We ran r2SCAN on a neutral V_{Sn} center (site 1 of 2) in CaSn₂Bi₂ (space group Cmcm) (30 atoms per supercell) and found that its average outward relaxation of the first-neighbor shell around the defect is -0.098 angstrom and its greatest distance moved by any host atom is 0.550 angstrom.